Computed values

* wurtzite GaN in P63mc, vacancy of Ga next to interstitial H, charge -1, spin 1/2, about C1 symmetry, nucleus: Ga with 4 N at 1.94 to 1.95 Å, 4.74 Å from the atom with the most spin: HSE06 (remark: rough, as it's sensitive to the k-mesh; the isotropic part lacks core polarization) principal ⁶⁹Ga hyperfine value (smallest in size) 3.44 MHz, principal ⁶⁹Ga hyperfine value (middle in size) 3.55 MHz, principal ⁶⁹Ga hyperfine value (largest in size) 8.71 MHz